Sc2RuAl3 intermetallic (P63/mmc), (10-10) facet, 9.1 Å film
functional: r²SCAN
average DOS within approximately ±0.2 eV of the Fermi level: 0.727 states/eV per atom